Calculated properties

| Compound | Symmetry | System | Functional | Remark | Result |
|---|---|---|---|---|---|
| galena (lead sulphide) | Fm-3m | O interstitial defect (Oᵢ), with the pure elements as reservoirs | r²SCAN+rVV10 with HSE06 band edges | a lower state may be missing; not checked against measurements | formation energy with Fermi level in mid gap -0.71 eV; most stable charge with Fermi level in mid gap -2 e |
| ordered Mg₀.₅Zn₀.₅O | Pmc2₁ | Zn-site Pt (PtZn), an ordered alloy, with the pure elements as reservoirs | HSE06 | a hybrid suits this metal reservoir poorly; not checked against measurements | formation energy with Fermi level in mid gap 4.73 eV; most stable charge with Fermi level in mid gap 1 e; formation energy with Fermi level at valence band top (charge +2) 1.84 eV; formation energy with Fermi level at valence band top (charge +1) 2.80 eV; formation energy with Fermi level at valence band top (charge 0) 5.25 eV; formation energy with Fermi level at valence band top (charge -1) 8.26 eV |
| rhombohedral Bi2Te3 | R-3m | Er on Bi's site, with the pure elements as reservoirs | HSE06 | the guest's 4f shell is frozen; not checked against measurements | formation energy with Fermi level in mid gap -3.32 eV; most stable charge with Fermi level in mid gap 0.00 e; formation energy with Fermi level at valence band top (charge 0) -3.32 eV |
| Al7BN8 | Cm | Ag on Al's site, an ordered alloy, on the 4b site with 4 N neighbours at a mean 1.90 Å, with the pure elements as reservoirs | HSE06 | not checked against measurements | formation energy with Fermi level in mid gap 6.83 eV; most stable charge with Fermi level in mid gap -2 e; formation energy with Fermi level at valence band top (charge +3) 5.33 eV; formation energy with Fermi level at valence band top (charge +2) 5.50 eV; formation energy with Fermi level at valence band top (charge 0) 7.98 eV; formation energy with Fermi level at valence band top (charge -1) 9.67 eV |